## aluminium nitride, complex formed by Ca incorporated on the Al sublattice and Si incorporated on the Al sublattice, charge +1, spin 1/2, about C1 symmetry, nucleus: Al with 4 N at 1.86 to 1.90 Å, 1.9 Å from the atom with the most spin, the lower in isotropic coupling's size of 2 such
r2SCAN on HSE06 geometries results
remark: the isotropic part lacks core polarization
²⁷Al isotropic hyperfine coupling constant: -25.9 MHz
axial part b of the aluminum-27 hyperfine interaction (A∥ = A_iso + 2b): 0.53 MHz